Computed values

clean (100) surface of copper, recoil ejection of Cu from the surface, kick 25° from the outward normal at a random open azimuth to the Cu atom, which has 8 Cu-Cu bonds to the surface and is outermost, 1.01 nm² cell at 0 K, one trajectory after a recoil of 6.872 eV by r2SCAN molecular dynamics (remark: may be off, as the trajectory didn't conserve energy well) -> atomic-sphere-projected spin magnetic moment of the copper at 117.27 fs into the trajectory 0.00 Bohr magnetons, atomic-sphere-projected spin magnetic moment of the copper at 146.77 fs into the trajectory 0.25 Bohr magnetons, atomic-sphere-projected spin magnetic moment of the copper at 177.78 fs into the trajectory 0.28 Bohr magnetons